{"compound": "rubidium lead cerium chloride RbPb₂CeCl₈", "space_group": "P2/m, no. 10", "method": "r2SCAN+U", "Rb 4p orbital occupancy per atom": 6.0, "VBM-referenced center of mass of the occupied Rb 4p partial DOS [eV]": -9.89, "Pb 6s orbital occupancy per atom": 2.0, "VBM-referenced center of mass of the occupied Pb 6s partial DOS [eV]": -7.11, "Pb 6p orbital occupancy per atom": 1.2, "Ce 5d orbital occupancy per atom": 1.5}
{"compound": "rubidium calcium gallium fluoride RbCaGaF₆", "space_group": "Imma, no. 74", "method": "r²SCAN", "F 2p orbital occupancy per atom": 5.7, "VBM-referenced center of mass of the occupied F 2p partial DOS [eV]": -1.30}
{"compound": "C₃₀H₄₀N₂O₂S₄", "space_group": "P-1, no. 2", "method": "r2SCAN+rVV10", "N 2p orbital occupancy per atom": 3.1, "VBM-referenced center of mass of the occupied N 2p partial DOS [eV]": -5.91, "S 3p orbital occupancy per atom": 3.8, "VBM-referenced center of mass of the occupied S 3p partial DOS [eV]": -4.30}
{"compound": "calcium yttrium silicide Ca₃Y₃Si₄", "space_group": "Amm2, no. 38", "method": "r²SCAN", "Y 4d orbital occupancy per atom": 2.2, "centroid of the occupied Y 4d PDOS (EF = 0) [eV]": -1.61, "Si 3p orbital occupancy per atom": 3.5, "centroid of the occupied Si 3p PDOS (EF = 0) [eV]": -2.14}
{"compound": "strontium indium rhodium oxide Sr₂InRh₃O₈", "space_group": "R3m, no. 160", "method": "r²SCAN", "In 5s orbital occupancy per atom": 0.6, "VBM-referenced center of mass of the occupied In 5s partial DOS [eV]": -5.81, "In 5p orbital occupancy per atom": 0.7, "VBM-referenced center of mass of the occupied In 5p partial DOS [eV]": -5.22, "Rh 4d orbital occupancy per atom": 7.3, "VBM-referenced center of mass of the occupied Rh 4d partial DOS [eV]": -2.32}
{"compound": "ilmenite-type ZnGeO3", "space_group": "R-3", "method": "r²SCAN", "Zn 3d orbital occupancy per atom": 9.9, "VBM-referenced center of mass of the occupied Zn 3d partial DOS [eV]": -4.00, "Ge 4s orbital occupancy per atom": 0.6, "VBM-referenced center of mass of the occupied Ge 4s partial DOS [eV]": -7.46, "Ge 4p orbital occupancy per atom": 0.9, "VBM-referenced center of mass of the occupied Ge 4p partial DOS [eV]": -4.43}
{"compound": "CeMo₃(BO₃)₄", "space_group": "R32, no. 155", "method": "r2SCAN+U", "Ce 5d orbital occupancy per atom": 1.0, "VBM-referenced center of mass of the occupied Ce 5d partial DOS [eV]": -5.02, "Ce 4f orbital occupancy per atom": 1.2, "VBM-referenced center of mass of the occupied Ce 4f partial DOS [eV]": -0.19, "Mo 4d orbital occupancy per atom": 4.0, "VBM-referenced center of mass of the occupied Mo 4d partial DOS [eV]": -3.20}
{"compound": "Bi3In5S12", "space_group": "C2/m", "method": "r²SCAN", "Bi 6s orbital occupancy per atom": 1.9, "VBM-referenced center of mass of the occupied Bi 6s partial DOS [eV]": -9.95, "Bi 6p orbital occupancy per atom": 2.2, "In 5s orbital occupancy per atom": 0.9, "VBM-referenced center of mass of the occupied In 5s partial DOS [eV]": -5.87, "In 5p orbital occupancy per atom": 1.5}
{"compound": "ScHf2Al6", "space_group": "P6/mmm", "method": "r²SCAN", "Sc 3d orbital occupancy per atom": 2.1, "centroid of the occupied Sc 3d PDOS (EF = 0) [eV]": -2.03, "Hf 5d orbital occupancy per atom": 3.3, "centroid of the occupied Hf 5d PDOS (EF = 0) [eV]": -2.62, "Al 3p orbital occupancy per atom": 2.3, "centroid of the occupied Al 3p PDOS (EF = 0) [eV]": -3.80}
{"compound": "intermetallic Hf₂ZrGa₄", "space_group": "I4/mmm, no. 139", "method": "r²SCAN", "Hf 5d orbital occupancy per atom": 3.2, "centroid of the occupied Hf 5d PDOS (EF = 0) [eV]": -2.21, "Zr 4d orbital occupancy per atom": 2.9, "centroid of the occupied Zr 4d PDOS (EF = 0) [eV]": -1.50, "Ga 4s orbital occupancy per atom": 1.0, "centroid of the occupied Ga 4s PDOS (EF = 0) [eV]": -6.93}
{"compound": "intermetallic ScIn₂Sn", "space_group": "P4/mmm, no. 123", "method": "r²SCAN", "Sn 5s orbital occupancy per atom": 1.5, "centroid of the occupied Sn 5s PDOS (EF = 0) [eV]": -7.18, "Sn 5p orbital occupancy per atom": 2.6, "centroid of the occupied Sn 5p PDOS (EF = 0) [eV]": -3.34}
{"compound": "barium silver bismuth antimonide Ba₂Ag₃BiSb₄", "space_group": "P-4m2, no. 115", "method": "r2SCAN+rVV10", "Bi 6p orbital occupancy per atom": 3.2, "centroid of the occupied Bi 6p PDOS (EF = 0) [eV]": -4.02, "Sb 5s orbital occupancy per atom": 1.8, "centroid of the occupied Sb 5s PDOS (EF = 0) [eV]": -9.42, "Sb 5p orbital occupancy per atom": 4.0, "centroid of the occupied Sb 5p PDOS (EF = 0) [eV]": -2.86}
{"compound": "C₈H₄BrNO₃", "space_group": "Pna2₁, no. 33", "method": "r2SCAN+rVV10", "N 2p orbital occupancy per atom": 3.7, "VBM-referenced center of mass of the occupied N 2p partial DOS [eV]": -6.33, "Br 4p orbital occupancy per atom": 5.0, "VBM-referenced center of mass of the occupied Br 4p partial DOS [eV]": -2.20}
{"compound": "NaBi2IrO6", "space_group": "P21/c", "method": "r²SCAN", "Bi 6s orbital occupancy per atom": 1.7, "VBM-referenced center of mass of the occupied Bi 6s partial DOS [eV]": -9.09, "Bi 6p orbital occupancy per atom": 1.3, "VBM-referenced center of mass of the occupied Bi 6p partial DOS [eV]": -4.24, "Ir 5d orbital occupancy per atom": 6.4, "VBM-referenced center of mass of the occupied Ir 5d partial DOS [eV]": -4.07}
{"compound": "rubidium mercury oxide Rb₂HgO₂", "space_group": "I4/mmm, no. 139", "method": "r²SCAN", "Rb 4p orbital occupancy per atom": 6.0, "VBM-referenced center of mass of the occupied Rb 4p partial DOS [eV]": -9.94, "Hg 5d orbital occupancy per atom": 9.6, "VBM-referenced center of mass of the occupied Hg 5d partial DOS [eV]": -6.41, "O 2p orbital occupancy per atom": 5.2, "VBM-referenced center of mass of the occupied O 2p partial DOS [eV]": -1.20}
{"compound": "SrPb2As2", "space_group": "R-3m", "method": "r2SCAN+rVV10", "Pb 6s orbital occupancy per atom": 1.8, "centroid of the occupied Pb 6s PDOS (EF = 0) [eV]": -8.50, "Pb 6p orbital occupancy per atom": 2.0, "As 4s orbital occupancy per atom": 1.7, "centroid of the occupied As 4s PDOS (EF = 0) [eV]": -10.85, "As 4p orbital occupancy per atom": 4.1}